First-principles data

Task: estimate the ωB97M-V/SMD//B3LYP-D4 with no outer waters result for [Sb(H3SiO4)(OH)5]⁻(aq) (octahedral, singlet, ligand bound by 1 O, protonated at O ×3; ligand, in any protonation state: silicate).
Answer: Wiberg bond order from Sb to the ligand's O 0.51, lowest Wiberg bond order from Sb to hydroxide 0.54 and highest Wiberg bond order from Sb to hydroxide 0.59